Simulation summary

- amorphous SiO2 with 2.1 OSiMe3 and 2.1 OH per nm², surface O atom (bonded to H and Si; donating an H bond to O; 3.2 Å below the surface's top heavy atom; one of 2 alike): HSE06 ΔSCF on r²SCAN+rVV10 geometries (remark: its lab check passed, but had no case like this; one small patch, and a learned potential made the glass; the surface is metastable, as it has a lower form) core-level O 1s binding energy (from the vacuum level, calibrated to one measured line) 537.05 eV, core-level O 1s binding-energy shift (relative to the substrate's own line) -0.50 eV